Sr2ZrTiO6 (Pmm2) (at 4 GPa) was studied in DFT-PBEsol (remark: doubtful), where its hole mass (harmonic mean over directions) equals 1.371 m_e. GeSn5N8 (F-43m) (+1.5% uniaxial strain along [001]) was studied in SCAN (remark: doubtful), where its hole mass (harmonic mean over directions) equals 0.763 m_e. InAl3P2As2 (Pmm2) (+0.8% uniaxial strain along [100]) was studied in DFT-PBE, where its hole mass (harmonic mean over directions) equals 0.252 m_e, its energy relative to the unstrained cell equals 0.472 meV/atom and its uniaxial stress, positive in tension equals 0.815 GPa. Ga2Al2SbPAs2 (Aem2) was studied in mBJ, where its hole mass (harmonic mean over directions) equals 0.255 m_e. A sheet of Bi3SbTe6 (+3% biaxial strain in its plane) was studied in DFT-PBEsol (remark: doubtful), where its hole mass (harmonic mean over directions) equals 0.486 m_e. Within rev-vdW-DF2, a sheet of Ge2SeTe (+2% uniaxial strain in its plane, at right angles to a shortest lattice vector, other dimensions held) is found to have a hole mass (harmonic mean over directions) of 0.159 m_e, an energy relative to the unstrained cell of 1.570 meV/atom and a uniaxial stress, positive in tension of 1.082 N/m. Na2Hf3Cl8 (R3m) was studied in DFT-PBEsol, where its hole mass (harmonic mean over directions) equals 1.573 m_e. Within RPBE, hexagonal InGaO3 (P63/mmc) (on the lattice of LuGaO3) is found to have a hole mass (harmonic mean over directions) of 1.485 m_e. Within DFT-PBEsol, SnSi2O6 (C2) (+1.6% biaxial strain in the (001) plane, other dimensions held) (remark: doubtful) is found to have a hole mass (harmonic mean over directions) of 3.106 m_e. Mo4Se4TeS3 (Cm) (+3% uniaxial strain along [100]) was studied in GFN1-xTB (tight binding) (remark: doubtful), where its hole mass (harmonic mean over directions) equals 1.661 m_e. Within DFT-r2SCAN, Sr2HfTiO6 (Pmm2) (+3% biaxial strain in the (001) plane, other dimensions held) (remark: doubtful) is found to have a hole mass (harmonic mean over directions) of 1.504 m_e. Within DFT-PBE, Cd2SSe (R3m) (+1.5% biaxial strain in the (0001) plane, other dimensions held) is found to have a hole mass (harmonic mean over directions) of 0.218 m_e, an energy relative to the unstrained cell of 3.538 meV/atom and a mean in-plane stress, positive in tension of 1.585 GPa. Within vdW-DF, In2AlPAs2 (Cm) (+1.6% uniaxial strain along [010]) is found to have a hole mass (harmonic mean over directions) of 0.178 m_e. Within PBE+D3(BJ), Mg2CdCl6 (C2/m) (remark: doubtful) is found to have a hole mass (harmonic mean over directions) of 2.077 m_e. Within DFT-PBE, SrNbAsO6 (P312) (remark: doubtful) is found to have a hole mass (harmonic mean over directions) of 6.891 m_e. Li2NbBiO6 (R3) was studied in DFT-PBEsol (remark: doubtful), where its hole mass (harmonic mean over directions) equals 2.518 m_e. Within DFT-PBE, GeSSe (C2) (C2 order) is found to have a hole mass (harmonic mean over directions) of 0.545 m_e. Within DFT-PBE, Sc2InN3 (P-3m1) is found to have a hole mass (harmonic mean over directions) of 0.410 m_e, a shear modulus (Hill average) of 114.4 GPa, a Young's modulus (Hill average) of 285.0 GPa, an elastic constant C11 of 374.6 GPa and an elastic constant C12 of 103.5 GPa. Within DFT-PBE, CaSO4 (anhydrous calcium sulfate) (F-43m) (+1% uniaxial strain along [111]) (remark: doubtful) is found to have a hole mass (harmonic mean over directions) of 3.955 m_e. Within DFT-PBEsol, Al6Sb5As (Pm) (-3% uniaxial strain along [100]) is found to have a hole mass (harmonic mean over directions) of 0.179 m_e, an energy relative to the unstrained cell of 6.309 meV/atom and a uniaxial stress, positive in tension of -2.346 GPa. Hf2ZrGeO8 (R3m) was studied in DFT-r2SCAN, where its hole mass (harmonic mean over directions) equals 1.098 m_e. LaCo3B4O12 (R32) (+2% biaxial strain in the (0001) plane) was studied in LAK, where its hole mass (harmonic mean over directions) equals 2.461 m_e. Within BLYP, alpha-caesium antimony chloride (P321) (-0.75% biaxial strain in the (11-20) plane) is found to have a hole mass (harmonic mean over directions) of 0.999 m_e. GeSi4C5 (R3m) (on the lattice of SnSi4C5) was studied in DFT-PBEsol, where its hole mass (harmonic mean over directions) equals 0.485 m_e. Li3PS2Se2 (Fmm2) (-3% uniaxial strain along [001]) was studied in DFT-PBEsol, where its hole mass (harmonic mean over directions) equals 1.243 m_e. Within r2SCAN+rVV10, GeSi2N4 (Imma) is found to have a hole mass (harmonic mean over directions) of 0.689 m_e. Y2Sc5InN8 (C222) was studied in DFT-PBEsol, where its hole mass (harmonic mean over directions) equals 0.365 m_e. Within rev-vdW-DF2, Ag2H6SeSO10 (P1) (on the lattice of Na2H6SeSO10) (remark: doubtful) is found to have a hole mass (harmonic mean over directions) of 3.749 m_e. TiO2 (titanium(IV) oxide) (Pnma) was studied in DFT-r2SCAN, where its hole mass (harmonic mean over directions) equals 2.759 m_e. Experimentally, TiO2 (anatase, I41/amd) has a hole mass of 0.8 m_e. Within mBJ, InAlO3 (R-3) is found to have a hole mass (harmonic mean over directions) of 2.518 m_e. Within DFT-PBEsol, KLiTaNbS6 (R3) is found to have a hole mass (harmonic mean over directions) of 1.020 m_e. LaScO3 (lanthanum scandium oxide) (P-3m1) was studied in DFT-PBEsol, where its hole mass (harmonic mean over directions) equals 3.490 m_e.